DFT results

Q: What does r2SCAN+rVV10 give for the reaction Ga(CH3)3(g) → Ga(CH3)2* + CH3* (dissociative adsorption; Ga(CH3)2 goes to the N atom and CH3 to the Ga atom) at two bonded surface atoms (bare Ga and bare N) on GaN (10-10) (clean, 1 Al in nearest like top-layer site not bonded to reaction site) (1.32 nm² cell)?
A: The zero-point correction to the adsorption energy before reaction is 0.04 eV and the zero-point correction to the reaction energy (from the separated reactants to the product) is 0.07 eV.

Task: estimate the r2SCAN+rVV10 result for the reaction In(CH3)3(g) → In(CH3)2* + CH3* (dissociative adsorption) at the two atoms of one dimer (bare Si and bare Si) on otherwise H-terminated Si(001)-(2×1) (2.36 nm² cell).
Answer: zero-point correction to the adsorption energy before reaction 0.03 eV and zero-point correction to the reaction energy (from the separated reactants to the product) 0.09 eV

Task: estimate the r2SCAN+rVV10 result for the reaction NH3(g) + Cl* → NH2* + HCl(g) (exchange with a surface group; the molecule's H atom bonds to the surface group's Cl atom, and the rest of the molecule stays on the surface) at a surface In atom on otherwise clean InN(11-20) (a neighbouring N bears H, 1.40 nm² cell) (remark: the reference surface relaxed to a lower form; the surface rearranged as it relaxed).
Answer: zero-point correction to the adsorption energy before reaction 0.12 eV and zero-point correction to the reaction energy (from the separated reactants to the separated products) -0.09 eV

Task: estimate the r2SCAN+rVV10 result for the ligand transfer F* + Zn(CH3)2 → CH3* + ZnF(CH3), which hands CH3 to a top Hf atom (originally bonded to 6 F) on (100) facet of HfF₄ (1.52 nm² cell).
Answer: zero-point correction to the adsorption energy before reaction 0.07 eV and zero-point correction to the reaction energy (from the separated reactants to the separated products) -0.02 eV

Task: estimate the r2SCAN+rVV10 result for the reaction La-O-H* + Zr(NMe2)4 → La-O-Zr(NMe2)3* + HNMe2 (next cycle's ligand exchange; following O-H* + LaCp3 → O-La(C5H5)2* + CpH and then O-La(C5H5)2* + H2O → O-La(C5H5)(OH)* + CpH and then O-La(C5H5)(OH)* + H2O → O-La(OH)2* + CpH; the grafted La is bonded to two O and two OH of the surface) on α-cristobalite SiO2(101) with 4.9 single silanols per nm² (1.63 nm² cell) (remark: includes a rearrangement of the surface; other bonds change too; the starting surface has a lower form).
Answer: zero-point correction to the adsorption energy before reaction 0.06 eV

Q: What does r2SCAN+rVV10 give for the reaction Ti(NMe2)4 → Ti(NMe2)3* + NMe2* (dissociative adsorption) on bare Pd(111) surface (1.05 nm² cell) (remark: r2SCAN+rVV10's magnetism here may be an artefact)?
A: The zero-point correction to the adsorption energy before reaction is 0.00 eV and the zero-point correction to the reaction energy (from the separated reactants to the product) is -0.08 eV.

Task: estimate the r2SCAN+rVV10 result for the reaction SiH4 → SiH3* + H* (dissociative adsorption) on bare Co(0001) surface (0.84 nm² cell).
Answer: zero-point correction to the adsorption energy before reaction -0.05 eV and zero-point correction to the reaction energy (from the separated reactants to the product) -0.03 eV

Q: What does r2SCAN+rVV10 give for the reaction O-H* + InI3 → O-InI2* + HI (first ligand exchange) on hydroxylated bixbyite In₂O₃(111) with 3.4 bridging OH/nm² (1.78 nm² cell)?
A: The zero-point correction to the adsorption energy before reaction is 0.03 eV and the zero-point correction to the reaction energy (from the separated reactants to the separated products) is -0.11 eV.

Task: estimate the r2SCAN+rVV10 result for the etch step *InF2 + F2(g) → *InF2-F + F (on 1 As and 1 In) (F2 splitting its F-F bond; once the site has reacted with 2 F2) on bare InAs(110) (1.57 nm² cell).
Answer: zero-point correction to the adsorption energy before reaction 0.02 eV and zero-point correction to the reaction energy (from the separated reactants to the product) 0.04 eV